H adsorbed on free-standing single-layer h-BN | r2SCAN+rVV10 (remark: such values missed their lab check) | (1+/0) donor level above the valence band: 1.97 eV | ε(+1/0) − E_vac: -4.07 eV | (0/1−) acceptor level above the valence band: 2.38 eV | ε(0/-1) − E_vac: -3.66 eV
reaction Ru(C2H5)(Cp)* → Ru(C2H5)* + (Cp)* on Ru(10-11) | optB88-vdW//rev-vdW-DF2 (remark: the same calculation in rev-vdW-DF2 missed its lab check; the barrier may be far too high, as the path may not begin at the reactant's lowest pose) | barrier height from the adsorbed reactant to the transition state: 0.72 eV
L21 Rh2CuSn, relaxed using the r2SCAN functional | r²SCAN | ρλ at constant λ: 13.5 ×10⁻¹⁶ Ω m²
a free-standing (-111) film of 5 cation layers cut from monoclinic (P21/c) HfO2, with 2 H2O taken up on each face per 44 Å² cell | r2SCAN+rVV10 (remark: not checked against measurements) | energy with respect to the bulk monoclinic (P21/c) phase and isolated H2O at 0 K: 95.8 meV per cation
monoclinic zirconium(IV) oxide (space group P2_1/c), C–Al defect pair (CO–AlZr), charge +3, at a 3-fold site of O, C1 symmetry, local vibrational mode: the 3rd highest of 3 | RPBE at r2SCAN's lattice (remark: its lab check passed, but had no case like this; may lie within the host's longitudinal optical band) | harmonic wavenumber: 806 cm-1
CuAl2 (space group I4/mcm), Fe on Cu's site | PBEsol on r2SCAN geometries | local magnetic moment on Fe: 0.0 Bohr magnetons
reaction SiF* → F* + Si* on Ni/Si-terminated NiSi(010) (axes b < a < c) | RPBE//rev-vdW-DF2 | barrier height from the adsorbed reactant to the transition state: 0.93 eV
perovskite CaTiO3 with 1 Nb for Ti and 1 N for O in 8 formula units, lowest arrangement found, stress-free, space group P1, pseudocubic axes a ≤ b ≤ c | LDA (remark: not checked against measurements) | cell length a: 3.770 Å | cell parameter along the b axis: 3.783 Å | unit-cell edge length c: 3.802 Å | cell volume divided by the number of formula units: 54.21 Å³ | mean interoctahedral B–X–B bond angle: 152.4 degrees | largest deviation of α, β or γ from 90°: 1.3 degrees
O vacancy close to the GaN(0001)/Al2O3 interface, N-face (000-1) GaN/a-Al2O3 interface 2, site 2.9 Å into the Al2O3, bonded to 3 Al | HSE06 (remark: one site in one model; includes a wider rearrangement of the stack; a lower structure may be missing; this method missed its lab check; includes rebonding) | offset ΔQ of the potential energy minima in the configuration coordinate diagram, +2/0: 17.2 amu^½ Å
gaseous NiCl2(PH3), name: dichloro(phosphine)nickel | PBE0-D3(BJ)//ωB97X-D3(BJ) (remark: not checked against measurements) | vertical ionisation energy (VIE): 9.56 eV | AIE: 9.09 eV | vertical electron affinity: 2.18 eV | EA (adiabatic): 2.44 eV | vertical photodetachment energy of the anion: 2.73 eV
amorphous In-Zn oxide (In:Zn = 5:1), O atom (bonded to 3 In and 1 Zn; 2.68 Å from the defect) at an O vacancy holding two H (charge 0; as two H on metals; the missing O was bonded to 4 In and 1 Zn; nearest metals Zn at 1.7 Å, In at 2.4 Å, In at 2.6 Å, In at 2.7 Å and In at 2.7 Å) | r²SCAN (remark: such values missed their lab check; a learned potential made the glass) | ¹⁷O quadrupole coupling constant (C_Q): 1.79 MHz | EFG tensor asymmetry: 0.37
gas-phase reaction Cu(acac)(NH3) → Cu(acac) + NH3, acac: acetylacetonato | r2SCAN-D4//PBE0-D3(BJ) (remark: this method missed its lab check) | bond-breaking enthalpy at 298 K: 126.0 kJ/mol
regular Hf-O bond near the interface of HfO2 on Si(001), 1.7 Å into the amorphous HfO2 from interface 1, the upper (001) face of Si against HfO2, total charge 0, reaction: among the atoms of Hf-O + H2, a step that breaks Si-O and H-H and forms Si-H, O-Hf and O-H | r2SCAN+rVV10 (remark: one path at one site in one model; an end point may not be fully relaxed; the path dips below its start; not checked against measurements) | energy of the final state relative to the initial state: 1.36 eV
amorphous 3:1:1 indium-gallium-zinc oxide, O atom (bonded to 2 In, 1 Ga and 1 Zn; 3.84 Å from the defect) at an O vacancy (charge 0; the missing O was bonded to 2 In and 1 Zn; nearest metals In at 2.0 Å, Zn at 2.1 Å, In at 2.6 Å, In at 2.7 Å and Ga at 3.4 Å) | LAK on r2SCAN geometries (remark: such values missed their lab check; a learned potential made the glass; it may ionize in a larger cell) | ¹⁷O quadrupole coupling constant (C_Q): -2.28 MHz
gas-phase dissociative electron attachment e⁻ + SnMe3(SiCl3) → SnMe2(SiCl3) + CH3⁻ | r2SCAN-D4//ωB97X-D3(BJ) (remark: not checked against measurements) | thermodynamic threshold (T = 0 K): 2.76 eV
the aqueous conversion of [PbCl(OH)(H2O)2] (seesaw, singlet) to [PbCl(OH)(H2O)] (trigonal pyramidal, singlet), balanced by liquid water | ωB97M-V/SMD//B3LYP-D4 with 12 explicit outer waters and a learned potential's vibrations (remark: not checked against measurements; unsure by about 10 kJ/mol) | standard Gibbs free energy change at 25 °C: 13.0 kJ/mol
glassy InGaZnO4, In atom (bonded to 5 O; 3.18 Å from the defect) at an O vacancy holding one H (charge -1; as H on metal; the missing O was bonded to 1 In, 1 Ga and 1 Zn; nearest metals In at 1.8 Å, Zn at 1.9 Å, Ga at 2.1 Å, In at 2.7 Å and In at 3.5 Å) | LAK on r2SCAN geometries (remark: such values missed their lab check, which had only other elements; a learned potential made the glass; it may ionize in a larger cell; metals trap two of the electrons, and in HSE06 such forms are almost never as stable as charge +1) | ¹¹⁵In C_Q: -153 MHz
aqueous conversion of [VO2F2]⁻ (tetrahedral, singlet) to [VO2F2(H2O)]⁻ (trigonal bipyramidal, singlet), water gained or lost referenced to the liquid | r2SCAN-D4/SMD//B3LYP-D4 with no outer waters (remark: not checked against measurements) | standard Gibbs free energy change at 25 °C: 22.6 kJ/mol
3C-SiC (F-43m) at a substitutional Sn doping level of 7.6×10²⁰/cm³ (1.56% of Si sites), neutral dopants arranged periodically, fixed undoped r2SCAN cell, without spin-orbit interaction | HSE06 on r2SCAN geometries (remark: not checked against measurements) | zone-folding-corrected conduction-band group velocity relative to the undoped band's, at the Fermi level that one electron per dopant would give: 0.99 | spectral weight retained by the unfolded CB at the energy that one electron per dopant would fill it to: 99 % | Sn-projected weight of the conduction band at the EF expected for one electron per dopant: 1.8 % | percentage contribution of the replaced atom to the undoped conduction band, at the level it would fill to if each dopant gave one electron: 1.1 %
lithium- and indium-codoped wurtzite ZnO, with 4.17% and 4.17% of cation sites occupied, respectively, zero stress, single Zn44Li2In2O48 SQS, monodomain state | r²SCAN (remark: not checked against measurements) | elastic stiffness C11: 198 GPa | elastic stiffness C12: 120 GPa | elastic stiffness C13: 106 GPa | elastic stiffness C33: 202 GPa | elastic stiffness C44: 37 GPa
amorphous Al2O3 with 7.2 OH per nm², surface O atom (bonded to H and Al, and to B of the adsorbate; 0.2 Å below the adsorbate-free surface's top heavy atom) beside intact adsorbed BH3, coverage 0.90 per nm² | r2SCAN on r2SCAN+rVV10 geometries (remark: one small patch, and a learned potential made the glass; the surface is metastable, as it has a lower form; a bond of the surface opens) | Q_Bader of O (ground state): -1.46 e | Q_Bader of O (final state, incl. core-hole charge): -0.86 e
TiN(111), with a full layer of O in the places of the next N, and H on one O in three, carrying the product of O-H* + RuCp2 → O-Ru(C5H5)* + CpH, reaction Ru(C5H5)* + H2 → RuH* + CpH, A = 0.93 nm², P = 10 Pa | transition-state theory on rev-vdW-DF2//r2SCAN+rVV10 (remark: not checked against measurements; a higher saddle may lie on the way; an unconfirmed saddle; its electronic state is in doubt; the saddle covers only an earlier part of the step; with estimated vibrations) | log10 of net reaction events per site per second at 150 °C, disregarding competing reactions: -28.8 | log10 of net reaction events per site per second at 250 °C, disregarding competing reactions: -22.0 | log10 of net reaction events per site per second at 350 °C, disregarding competing reactions: -17.4 | log10 of net reaction events per site per second at 450 °C, disregarding competing reactions: -14.1
reaction TaH3(cyclo[CCHCHCHCH])(Cp)* → TaH3(Cp)* + cyclo[CCHCHCHCH]* on Si-terminated TaSi2(10-12) | harmonic transition-state theory on r2SCAN+rVV10//rev-vdW-DF2 (remark: the same calculation in rev-vdW-DF2 missed its lab check on barriers; the barrier may be too low, as DFT didn't follow the whole path) | lg(k_fwd/s⁻¹) at 200 °C: 6.8 | lg(k_fwd/s⁻¹) at 300 °C: 7.9 | lg(k_fwd/s⁻¹) at 400 °C: 8.7
amorphous WO3 with 4.1 OH per nm² (a model of tungsten's native oxide), reaction OH* + EtOH → OEt* + H2O (EtOH = ethanol), 1.46 nm² cell | optB88-vdW//r2SCAN+rVV10 (remark: not checked against measurements; one patch of a glass that a learned potential made) | reaction energy between isolated reactants and isolated products: -0.24 eV